{"formula": "rhombohedral ordered RuGe0.25Si0.75", "sg": "R3, #146", "xc": "HSEsol", "remark": "doubtful: the step to a band edge, which was taken from another method's bands, may not hold here", "computed lowest direct bandgap [eV]": 0.693}
{"formula": "PdZnP4", "sg": "Pc", "case": "-3% uniaxial strain along [001]", "xc": "DFT (PBEsol)", "computed lowest direct bandgap [eV]": 0.722}